Relaxed structures from a DFT study of H2O2 adsorbed on Co(0001)

They can include metastable forms and reference structures, such as a clean host or a free molecule. Learned potentials proposed many of the starting structures, and made any amorphous part.

A slab (Co64H2O2, net moment 103.8 μB), relaxed in rev-vdW-DF2 with the first 32 atoms held:
68
Lattice="9.913 0 0 -4.9565 8.5849 0 0 0 22.5" pbc="T T F"
Co 0 1.431 6
Co 2.478 1.431 6
Co 4.957 1.431 6
Co 7.435 1.431 6
Co -1.239 3.577 6
Co 1.239 3.577 6
Co 3.717 3.577 6
Co 6.196 3.577 6
Co -2.478 5.723 6
Co 0 5.723 6
Co 2.478 5.723 6
Co 4.957 5.723 6
Co -3.717 7.87 6
Co -1.239 7.87 6
Co 1.239 7.87 6
Co 3.717 7.87 6
Co 1.239 0.715 8.001
Co 3.717 0.715 8.001
Co 6.196 0.715 8.001
Co 8.674 0.715 8.001
Co 0 2.862 8.001
Co 2.478 2.862 8.001
Co 4.957 2.862 8.001
Co 7.435 2.862 8.001
Co -1.239 5.008 8.001
Co 1.239 5.008 8.001
Co 3.717 5.008 8.001
Co 6.196 5.008 8.001
Co -2.478 7.154 8.001
Co 0 7.154 8.001
Co 2.478 7.154 8.001
Co 4.957 7.154 8.001
Co 0.009 1.425 10.04
Co 2.485 1.425 10.03
Co 7.447 1.425 10.034
Co -1.229 3.573 10.037
Co 1.25 3.575 10.037
Co -2.469 5.715 10.039
Co 0.01 5.718 10.043
Co 2.486 5.716 10.037
Co 4.967 5.718 10.036
Co -3.708 7.864 10.04
Co -1.227 7.861 10.035
Co 1.247 7.862 10.037
Co 3.727 7.863 10.04
Co 4.967 1.439 10.054
Co 3.741 3.564 10.057
Co 6.193 3.564 10.057
Co 1.248 0.711 11.983
Co 3.713 0.696 11.962
Co 6.21 0.694 11.967
Co 8.682 0.709 11.982
Co 0.01 2.858 11.981
Co 2.468 2.856 11.967
Co 7.461 2.854 11.969
Co -1.23 5.006 11.981
Co 1.247 5.004 11.986
Co 3.712 5.021 11.967
Co 6.207 5.018 11.974
Co 2.484 7.149 11.983
Co -2.47 7.152 11.983
Co 0.005 7.153 11.987
Co 4.963 7.152 11.983
Co 4.963 2.859 12.082
O 5.002 3.016 14.171
H 4.93 1.086 14.264
H 4.12 3.356 14.446
O 5.085 1.755 14.982

A slab (Co64H2O2, net moment 103.8 μB), relaxed in rev-vdW-DF2 with the first 32 atoms held:
68
Lattice="9.913 0 0 -4.9565 8.5849 0 0 0 22.5" pbc="T T F"
Co 0 1.431 6
Co 2.478 1.431 6
Co 4.957 1.431 6
Co 7.435 1.431 6
Co -1.239 3.577 6
Co 1.239 3.577 6
Co 3.717 3.577 6
Co 6.196 3.577 6
Co -2.478 5.723 6
Co 0 5.723 6
Co 2.478 5.723 6
Co 4.957 5.723 6
Co -3.717 7.87 6
Co -1.239 7.87 6
Co 1.239 7.87 6
Co 3.717 7.87 6
Co 1.239 0.715 8.001
Co 3.717 0.715 8.001
Co 6.196 0.715 8.001
Co 8.674 0.715 8.001
Co 0 2.862 8.001
Co 2.478 2.862 8.001
Co 4.957 2.862 8.001
Co 7.435 2.862 8.001
Co -1.239 5.008 8.001
Co 1.239 5.008 8.001
Co 3.717 5.008 8.001
Co 6.196 5.008 8.001
Co -2.478 7.154 8.001
Co 0 7.154 8.001
Co 2.478 7.154 8.001
Co 4.957 7.154 8.001
Co 4.966 1.426 10.039
Co 7.444 1.429 10.035
Co -1.231 3.57 10.036
Co 1.249 3.573 10.034
Co 3.729 3.571 10.035
Co 6.206 3.571 10.042
Co -2.469 5.717 10.037
Co 0.011 5.718 10.04
Co 2.488 5.718 10.041
Co 4.968 5.716 10.035
Co -1.227 7.863 10.037
Co 1.25 7.864 10.041
Co 3.727 7.863 10.035
Co 0.023 1.417 10.055
Co 2.477 1.417 10.056
Co -3.706 7.878 10.055
Co 3.741 0.713 11.976
Co 6.205 0.712 11.983
Co 8.662 0.712 11.965
Co -0.001 2.873 11.966
Co 2.492 2.877 11.966
Co 4.964 2.86 11.982
Co 7.444 2.856 11.983
Co -1.23 5.002 11.981
Co 1.248 5.005 11.985
Co 3.724 5.004 11.983
Co 6.202 5.003 11.981
Co -2.462 7.133 11.969
Co 0.012 7.149 11.982
Co 4.952 7.137 11.966
Co 2.488 7.151 11.988
Co 1.241 0.712 12.08
O 1.41 0.767 14.163
H 4.663 8.441 14.283
H 1.262 1.701 14.437
O 0.371 0.063 14.992

A slab (Co64H2O2, net moment 103.9 μB), relaxed in rev-vdW-DF2 with the first 32 atoms held:
68
Lattice="9.913 0 0 -4.9565 8.5849 0 0 0 22.5" pbc="T T F"
Co 0 1.431 6
Co 2.478 1.431 6
Co 4.957 1.431 6
Co 7.435 1.431 6
Co -1.239 3.577 6
Co 1.239 3.577 6
Co 3.717 3.577 6
Co 6.196 3.577 6
Co -2.478 5.723 6
Co 0 5.723 6
Co 2.478 5.723 6
Co 4.957 5.723 6
Co -3.717 7.87 6
Co -1.239 7.87 6
Co 1.239 7.87 6
Co 3.717 7.87 6
Co 1.239 0.715 8.001
Co 3.717 0.715 8.001
Co 6.196 0.715 8.001
Co 8.674 0.715 8.001
Co 0 2.862 8.001
Co 2.478 2.862 8.001
Co 4.957 2.862 8.001
Co 7.435 2.862 8.001
Co -1.239 5.008 8.001
Co 1.239 5.008 8.001
Co 3.717 5.008 8.001
Co 6.196 5.008 8.001
Co -2.478 7.154 8.001
Co 0 7.154 8.001
Co 2.478 7.154 8.001
Co 4.957 7.154 8.001
Co 4.966 1.426 10.039
Co 7.444 1.428 10.035
Co -1.231 3.569 10.036
Co 1.249 3.573 10.034
Co 3.729 3.571 10.036
Co 6.206 3.571 10.042
Co -2.469 5.717 10.037
Co 0.011 5.718 10.04
Co 2.488 5.718 10.041
Co 4.968 5.716 10.035
Co -1.227 7.863 10.037
Co 1.25 7.863 10.041
Co 3.727 7.863 10.035
Co 0.023 1.417 10.055
Co 2.477 1.417 10.056
Co -3.706 7.878 10.055
Co 3.741 0.713 11.975
Co 6.205 0.712 11.983
Co 8.662 0.712 11.965
Co -0.001 2.873 11.966
Co 2.492 2.877 11.967
Co 4.964 2.86 11.982
Co 7.444 2.856 11.983
Co -1.23 5.002 11.981
Co 1.248 5.005 11.985
Co 3.724 5.003 11.983
Co 6.202 5.003 11.98
Co -2.462 7.133 11.969
Co 0.012 7.149 11.982
Co 4.952 7.136 11.966
Co 2.488 7.151 11.988
Co 1.241 0.712 12.079
O 1.4 0.759 14.164
H 4.666 8.408 14.267
H 1.232 1.688 14.445
O 0.371 0.028 14.981

A slab (Co64H2O2, net moment 104.7 μB), relaxed in rev-vdW-DF2 with the first 32 atoms held:
68
Lattice="9.913 0 0 -4.9565 8.5849 0 0 0 22.5" pbc="T T F"
Co 0 1.431 6
Co 2.478 1.431 6
Co 4.957 1.431 6
Co 7.435 1.431 6
Co -1.239 3.577 6
Co 1.239 3.577 6
Co 3.717 3.577 6
Co 6.196 3.577 6
Co -2.478 5.723 6
Co 0 5.723 6
Co 2.478 5.723 6
Co 4.957 5.723 6
Co -3.717 7.87 6
Co -1.239 7.87 6
Co 1.239 7.87 6
Co 3.717 7.87 6
Co 1.239 0.715 8.001
Co 3.717 0.715 8.001
Co 6.196 0.715 8.001
Co 8.674 0.715 8.001
Co 0 2.862 8.001
Co 2.478 2.862 8.001
Co 4.957 2.862 8.001
Co 7.435 2.862 8.001
Co -1.239 5.008 8.001
Co 1.239 5.008 8.001
Co 3.717 5.008 8.001
Co 6.196 5.008 8.001
Co -2.478 7.154 8.001
Co 0 7.154 8.001
Co 2.478 7.154 8.001
Co 4.957 7.154 8.001
Co 1.246 3.564 10.03
Co 6.203 3.564 10.03
Co -2.473 5.715 10.021
Co 0.007 5.715 10.021
Co 2.483 5.715 10.021
Co 4.964 5.715 10.021
Co -3.71 7.858 10.018
Co -1.231 7.871 10.033
Co 1.247 7.858 10.018
Co 3.726 7.871 10.033
Co 0.002 1.433 10.057
Co 2.494 1.433 10.056
Co 4.958 1.433 10.057
Co 7.45 1.433 10.056
Co -1.231 3.569 10.062
Co 3.725 3.569 10.062
Co 1.246 0.668 11.944
Co 6.202 0.668 11.944
Co 0.034 2.877 12.045
Co 2.454 2.878 12.044
Co 4.991 2.877 12.045
Co 7.41 2.878 12.044
Co -1.236 5.047 11.959
Co 1.242 5.012 11.959
Co 3.721 5.047 11.959
Co 6.199 5.012 11.959
Co -2.477 7.149 11.965
Co 0.012 7.147 11.965
Co 2.479 7.148 11.965
Co 4.969 7.146 11.965
Co 3.724 0.671 12.053
Co 8.681 0.67 12.053
O -1.237 2.147 13.399
O 3.719 2.147 13.399
H -1.244 2.175 14.37
H 3.711 2.162 14.37
